Simulation summary

antiperovskite InTi3C, (310) face by r²SCAN → surface energy γ 2.35 J m⁻²
Ti6C5 in C2/m, (10-1) surface by r²SCAN → surface energy γ 2.02 J m⁻²
orthorhombic WTiP2 in Imm2, no. 44 by r²SCAN → theoretical density 8.29 g/cm³, E_compound − E_competing phases -9 meV per atom, atomization energy per atom 5.74 eV/atom, density of states at the Fermi level 0.08 per eV per atom
Li4B2O5 in Pca21 by the RPA on formation and cohesion (on r2SCAN's orbitals) → random-phase-approximation (RPA) formation energy -2.427 eV/atom, cohesive energy in the random-phase approximation 5.08 eV/atom
tetragonal V4SiSb2 in I4/mcm, no. 140 by r²SCAN → G 78 GPa, elastic modulus (E) 181 GPa
hexagonal CrCsF4 in P-62m, no. 189 by r2SCAN+U → calculated bandgap 3.29 eV
monoclinic SiAsS in C2/m, no. 12 by HSE06 → calculated minimum direct band gap 2.23 eV, calculated band-gap energy (incl. SOC) 1.88 eV
LiCa2C3H in P4/mbm by r2SCAN+rVV10 → magnetic moment per atom 0.00 μB per atom